First-principles data

At the r²SCAN+rVV10 level, the reaction O-H* + Hf(MeCp)2Me(OMe) → O-Hf(MeCp)2Me* + MeOH (Hf(MeCp)2Me(OMe) = methoxo(methyl)bis(methylcyclopentadienyl)hafnium) at a full inhibitor layer of butylphosphonic acid (bound by BuPO3H2 + OH* → PC4H10O3* + H2O; 3.4 per nm²) on OH-terminated amorphous SiO$_2$ (4.1 OH nm⁻²) (1.45 nm² of surface per supercell) (remark: not checked against measurements; a higher saddle may lie on the way; a spectator ligand has slipped on or left its metal; an unconfirmed saddle; one patch of a glass that a learned potential made; the slab has a lower form) shows a ΔE‡ relative to the separated reactants of 2.36 eV, an E$_{TS}$ − E$_{IS}$, with the adsorbed state as initial state (IS) of 3.37 eV and a change in transition-state energy due to the inhibitor (inhibited − uninhibited, most favorable site on each) of 3.17 eV.